First-principles data

ZnMnF4 (I41md) by r²SCAN+U → average altermagnetic spin splitting 0.064 eV
NiAs-type manganese selenide by r²SCAN+rVV10 → average altermagnetic spin splitting 0.224 eV, altermagnetic (AM) stabilisation energy ΔE = min(E_non-AM) − min(E_AM) 53.5 meV per magnetic atom
calcite-type cobalt carbonate by r²SCAN+U → average altermagnetic spin splitting 0.050 eV, altermagnetic (AM) stabilisation energy ΔE = min(E_non-AM) − min(E_AM) 2.6 meV per magnetic atom
MnFe2SiN4 (C2, No. 5) by r²SCAN → average altermagnetic spin splitting 0.052 eV, altermagnetic (AM) stabilisation energy ΔE = min(E_non-AM) − min(E_AM) 15.9 meV per magnetic atom